Calculated properties

Crystal	Symmetry	Functional	Remark	Mixing energy relative to Nb₃Pt and Zr₃Pt in the Pm3̄n structure [meV per atom]
ZrNb₂Pt	Ama2	r2SCAN-L	doubtful	-11.03